Task: estimate the r²SCAN result for Ca<sub>3</sub>PdAu<sub>8</sub> in No. 160.
Answer: average Bader charge of Ca 1.45 e, average Bader charge of Pd -0.30 e and average Bader charge of Au -0.50 e

Q: What does r²SCAN give for Cu<sub>2</sub>SiSe<sub>2</sub>S in No. 36?
A: The average Bader charge of Cu is 0.46 e, the average Bader charge of Si is 2.26 e, the average Bader charge of Se is -0.96 e and the average Bader charge of S is -1.26 e.

Task: estimate the r2SCAN+U result for BaNi<sub>3</sub>(CO<sub>3</sub>)<sub>4</sub> in No. 155.
Answer: average Bader charge of Ba 1.65 e, average Bader charge of Ni 1.45 e, average Bader charge of C 2.36 e and average Bader charge of O -1.29 e

Q: What does r2SCAN+rVV10 give for Y<sub>2</sub>HgI<sub>6</sub> in No. 162?
A: The average Bader charge of Y is 1.97 e, the average Bader charge of Hg is -0.01 e and the average Bader charge of I is -0.65 e.

Q: What does r2SCAN+U give for Ba<sub>4</sub>CoOs<sub>2</sub>O<sub>12</sub> in No. 166?
A: The average Bader charge of Ba is 1.62 e, the average Bader charge of Co is 1.47 e, the average Bader charge of Os is 2.70 e and the average Bader charge of O is -1.11 e.

Q: What does r2SCAN+U give for Mn<sub>2</sub>AsO<sub>6</sub> in No. 136?
A: The average Bader charge of Mn is 1.98 e, the average Bader charge of As is 2.86 e and the average Bader charge of O is -1.14 e.

Task: estimate the r²SCAN result for CaRh<sub>2</sub>In<sub>5</sub> in No. 71.
Answer: average Bader charge of Ca 1.43 e, average Bader charge of Rh -1.07 e and average Bader charge of In 0.14 e

Q: What does r2SCAN+rVV10 give for Rb2Hg3Se4 in Ibam?
A: The average Bader charge of Rb is 0.82 e, the average Bader charge of Hg is 0.37 e and the average Bader charge of Se is -0.68 e.

Q: What does r²SCAN give for BaCa2Ag2In2 in R-3m?
A: The average Bader charge of Ba is 1.29 e, the average Bader charge of Ca is 1.30 e, the average Bader charge of Ag is -0.89 e and the average Bader charge of In is -1.05 e.

Task: estimate the r2SCAN+U result for MnTaNbO6 in P21212.
Answer: average Bader charge of Mn 1.63 e, average Bader charge of Ta 2.99 e, average Bader charge of Nb 2.84 e and average Bader charge of O -1.24 e

Task: estimate the r2SCAN+rVV10 result for C8H18S2Te in C2/c.
Answer: average Bader charge of C -0.01 e, average Bader charge of H 0.02 e, average Bader charge of Te 0.57 e and average Bader charge of S -0.38 e

Task: estimate the r²SCAN result for Ba<sub>3</sub>YHf<sub>2</sub>O<sub>9</sub> in No. 164.
Answer: average Bader charge of Ba 1.59 e, average Bader charge of Y 2.20 e, average Bader charge of Hf 2.68 e and average Bader charge of O -1.37 e